First-principles data

gaseous VH2, name: vanadium dihydride
functional: binary-encounter-Bethe (BEB) theory on Hartree-Fock orbitals with an ωB97M-V threshold
remark: not checked against measurements; its ionization threshold is unsure; Hartree-Fock's electronic state may differ from DFT's
rate coefficient for ionization by electron impact (Maxwell–Boltzmann distribution, k_BT_e = 2 eV): 5.8e-16 m³/s
rate coefficient for ionization by electron impact (Maxwell–Boltzmann distribution, k_BT_e = 3 eV): 3.3e-15 m³/s
rate coefficient for ionization by electron impact (Maxwell–Boltzmann distribution, k_BT_e = 5 eV): 1.5e-14 m³/s
rate coefficient for ionization by electron impact (Maxwell–Boltzmann distribution, k_BT_e = 10 eV): 5.8e-14 m³/s

otherwise H-terminated Si(110), band of the torsion of SiH bonded to Si (mixed with the bend of H bonded to two Si; one mode per cell) at the reacting site after the step SiH2Cl* → SiH* + HCl(g) (at two bonded surface atoms (Si-SiH2Cl and Si-H)), 1.3 nm² surface cell
functional: r²SCAN+rVV10
remark: the product may have lower forms
ν̃_harm: 519 cm-1
harmonic vibrational frequency upon H-to-D isotopic substitution: 379 cm-1